ordered RbCl₀.₈I₀.₂ (No. 12)
functional: PET-OMat-S (machine-learned potential)
remark: without LO-TO splitting
highest phonon wavenumber at q = 0 (without LO–TO splitting): 127 cm⁻¹

Ba₃SrCa₂ (No. 123)
functional: PET-OMat-S (machine-learned potential)
remark: without LO-TO splitting
highest phonon wavenumber at q = 0 (without LO–TO splitting): 124 cm⁻¹

RuWO5 (Amm2)
functional: PET-MAD-S 1.6 (machine-learned potential)
remark: without LO-TO splitting
highest phonon wavenumber at q = 0 (without LO–TO splitting): 877 cm⁻¹

ScTiO (No. 129)
functional: SevenNet-l3i5 (machine-learned potential)
remark: doubtful: it relaxed to a cell whose proportions differ from the given one's by over 8%; without LO-TO splitting
highest phonon wavenumber at q = 0 (without LO–TO splitting): 444 cm⁻¹

Ba₂Mg₃Pt₂ (No. 12)
functional: MACE-MPA-0 (machine-learned potential)
remark: without LO-TO splitting
highest phonon wavenumber at q = 0 (without LO–TO splitting): 266 cm⁻¹

BaInP (Pnma)
functional: DFT (PBEsol)
remark: without LO-TO splitting
highest phonon wavenumber at q = 0 (without LO–TO splitting): 297 cm⁻¹

Ag₃Zn₃Al₂ (No. 12)
functional: DFT (PBEsol)
remark: without LO-TO splitting
highest phonon wavenumber at q = 0 (without LO–TO splitting): 263 cm⁻¹

CaLaS₂ (No. 123)
functional: DFT (PBEsol)
remark: without LO-TO splitting
highest phonon wavenumber at q = 0 (without LO–TO splitting): 278 cm⁻¹

CoPdAs₆ (No. 12)
functional: DFT (PBEsol)
remark: without LO-TO splitting
highest phonon wavenumber at q = 0 (without LO–TO splitting): 294 cm⁻¹

Ag2V2TiS6 (C2/m)
functional: PET-MAD-S 1.6 (machine-learned potential)
remark: without LO-TO splitting
highest phonon wavenumber at q = 0 (without LO–TO splitting): 457 cm⁻¹

Ca₂Pd₂Bi (No. 127)
functional: PET-MAD-S 1.6 (machine-learned potential)
remark: doubtful: it relaxed to a cell whose proportions differ from the given one's by over 8%; without LO-TO splitting
highest phonon wavenumber at q = 0 (without LO–TO splitting): 211 cm⁻¹

Co₄Pd (No. 164)
functional: MEAM (force field)
remark: without LO-TO splitting
highest phonon wavenumber at q = 0 (without LO–TO splitting): 321 cm⁻¹

TiTa₂Se₄ (No. 12)
functional: PET-OMat-S (machine-learned potential)
remark: without LO-TO splitting
highest phonon wavenumber at q = 0 (without LO–TO splitting): 261 cm⁻¹

Sn2Zr3Se8 (C2/m)
functional: DFT (PBEsol)
remark: without LO-TO splitting
highest phonon wavenumber at q = 0 (without LO–TO splitting): 240 cm⁻¹

CdHgSSe (P3m1)
functional: Stillinger-Weber (force field)
remark: without LO-TO splitting
highest phonon wavenumber at q = 0 (without LO–TO splitting): 357 cm⁻¹

CuIn4 (P4/nbm)
functional: MACE-MPA-0 (machine-learned potential)
remark: without LO-TO splitting
highest phonon wavenumber at q = 0 (without LO–TO splitting): 144 cm⁻¹

Ta₂Rh₃ (No. 43)
functional: DFT (PBEsol)
remark: without LO-TO splitting
highest phonon wavenumber at q = 0 (without LO–TO splitting): 252 cm⁻¹

Cd3Zn2Te5 (I-4m2)
functional: bond-order (force field)
remark: without LO-TO splitting
highest phonon wavenumber at q = 0 (without LO–TO splitting): 235 cm⁻¹

LaY2ScO6 (Cm)
functional: SevenNet-0 (machine-learned potential)
remark: without LO-TO splitting
highest phonon wavenumber at q = 0 (without LO–TO splitting): 591 cm⁻¹

Ba₂HgAsBi (No. 36)
functional: SevenNet-l3i5+D3(BJ) (machine-learned potential)
remark: without LO-TO splitting
highest phonon wavenumber at q = 0 (without LO–TO splitting): 139 cm⁻¹

La4YSe5 (I4/mmm)
functional: PET-OMAD-S (machine-learned potential)
remark: without LO-TO splitting
highest phonon wavenumber at q = 0 (without LO–TO splitting): 195 cm⁻¹

MoPt₅ (No. 189)
functional: DFT (PBEsol)
remark: without LO-TO splitting
highest phonon wavenumber at q = 0 (without LO–TO splitting): 191 cm⁻¹

Li₂Ba₂ThS₅ (No. 12)
functional: SevenNet-l3i5 (machine-learned potential)
remark: without LO-TO splitting
highest phonon wavenumber at q = 0 (without LO–TO splitting): 426 cm⁻¹

Sr₂BiI (No. 166)
functional: PET-MAD-S 1.6 (machine-learned potential)
remark: without LO-TO splitting
highest phonon wavenumber at q = 0 (without LO–TO splitting): 130 cm⁻¹

IrNi4 (I4/m)
functional: DFT (PBEsol)
remark: without LO-TO splitting
highest phonon wavenumber at q = 0 (without LO–TO splitting): 270 cm⁻¹

Y₂Cu₂O₅ (No. 12)
functional: DFT (PBEsol)
remark: without LO-TO splitting
highest phonon wavenumber at q = 0 (without LO–TO splitting): 641 cm⁻¹

TlHCl₂ (No. 11)
functional: rVV10
remark: without LO-TO splitting
highest phonon wavenumber at q = 0 (without LO–TO splitting): 2347 cm⁻¹

FePtCu2 (I-4m2)
functional: DFT (PBEsol)
remark: without LO-TO splitting
highest phonon wavenumber at q = 0 (without LO–TO splitting): 248 cm⁻¹

MgPd₃Cu₂ (No. 164)
functional: DFT (PBEsol)
remark: without LO-TO splitting
highest phonon wavenumber at q = 0 (without LO–TO splitting): 311 cm⁻¹

Au₂Bi₃ (No. 194)
functional: MACE-MPA-0 (machine-learned potential)
remark: without LO-TO splitting
highest phonon wavenumber at q = 0 (without LO–TO splitting): 99 cm⁻¹

Mg₂ZnS₂Se (No. 36)
functional: PET-MAD-S 1.6+D3(BJ) (machine-learned potential)
remark: without LO-TO splitting
highest phonon wavenumber at q = 0 (without LO–TO splitting): 354 cm⁻¹

In₂AlNAs₂ (No. 156)
functional: PET-MAD-S 1.6 (machine-learned potential)
remark: without LO-TO splitting
highest phonon wavenumber at q = 0 (without LO–TO splitting): 520 cm⁻¹